{"formula": "VPt₅Ge", "sg": "P4/mmm", "xc": "r2SCAN", "unscreened plasma energy of the conduction electrons [eV]": 3.79, "lowest principal unscreened plasma frequency [eV]": 2.78, "lowest plasmon frequency [eV]": 22.97, "solar absorptance αs (opaque) [%]": 40, "daylight transmittance of a 10 nm film [%]": 10, "spectral width of the indefinite-permittivity range [eV]": 0.00}